orthorhombic ordered AlP0.25As0.75 (No. 25), neutral As antisite on the P site (AsP), pure-element reservoirs, 32-atom supercell by PET-OMat-S (machine-learned potential) -> formation energy E_f 0.28 eV
orthorhombic TiRu2GeO8 (No. 71) by DFT-PBE -> net magnetic moment μ 0.17 μ_B/atom
monoclinic SrSnO2 (010) surface (No. 11), 8.9 Å thick film by HSE06@PBE -> ionisation energy 4.55 eV
PtNiAl4 (I422), Ag substituting for Ni, 12.5% Ag by DFT-PBE -> electronic density of states near the Fermi level (within about 0.4 eV) 0.420 states/eV per atom
tetragonal ordered Zn0.5Cd0.5Te (No. 115) by HSEsol -> calculated width of the largest electronic gap close to EF 1.547 eV, calculated E_LUMO − E_HOMO 1.547 eV
CaAgP (P-62m), Zn substituting for Ag, 1 in 9 by DFT-PBEsol -> lattice parameter a 6.899 Å, cell length c 4.169 Å, mean distance between the dopant and its 12 nearest neighbours 2.971 Å, atomic volume change ΔΩ/Ω0 -0.192 %
trigonal ordered Mo0.75W0.25S1.25Se0.75 (No. 156), neutral S antisite on the Se site (SSe) (site 2 of 3), pure-element reservoirs, 36-atom supercell by PBE+D3(BJ) -> formation energy E_f -0.54 eV
orthorhombic CoNiAl2 (No. 26) by revPBE (remark: doubtful: it includes the strain energy of another functional's geometry) -> formation energy -0.44 eV/atom
monoclinic ordered BeAl1.5Ga0.5O4 (No. 6), Al-site Cd (CdAl) (site 2 of 3), 1 out of 9 by r2SCAN+D3(BJ)-ATM -> total spin magnetic moment of the cell 1 Bohr magnetons, largest local spin magnetic moment μ_spin 0.567 Bohr magnetons
2H-silicon carbide, Si-site Al (AlSi), 12.5% Al doping, -0.5% biaxial strain in the (0001) plane by DFT-PBEsol -> lattice parameter a 3.062 Å, cell length c 5.118 Å, mean distance between the dopant and its 4 nearest neighbours 1.967 Å, atomic volume change ΔΩ/Ω0 1.225 %
rhombohedral Ni3Al4 (No. 166), Ni-site Au (AuNi) (next to 3 Al and 9 Ni), 8.33% Au-doped by DFT-PBEsol -> lattice parameter a 2.758 Å, cell length c 42.36 Å, mean distance between the dopant and its 12 nearest neighbours 2.667 Å, atomic volume change ΔΩ/Ω0 2.161 %
tetragonal CoNiPt2 (No. 139) by EAM (force field) -> shear modulus (VRH average) 60.86 GPa, Hill-averaged Young's modulus 167.4 GPa, highest phonon frequency at q = 0 for the cell used in the calculation 245.1 cm^-1, excess enthalpy over a mechanical mixture of P4/mmm CoPt and P4/mmm NiPt 0.965 meV per atom, VRH Poisson's ratio 0.375, polycrystalline P-wave velocity 4.293 km/s
orthorhombic WGeSi (No. 63) by PBEsol+SOC (remark: doubtful) -> electronic density of states near the Fermi level (within about 0.2 eV) 0.139 states/eV per atom
trigonal ordered ZnS0.5Te0.5 (No. 156) by DFT-PBEsol -> lattice parameter a 4.049 Å, cell length c 13.23 Å
NbSi5C6 (P3m1), P substituting for C (site 4 of 6), 1 in 24 by GFN1-xTB (tight binding) -> electronic density of states near the Fermi level (within about 0.4 eV) 0.299 states/eV per atom
orthorhombic ZnAl2P2I2 (No. 42) by DFT (LDA) (remark: doubtful: it includes the strain energy of another functional's geometry) -> formation energy -0.43 eV/atom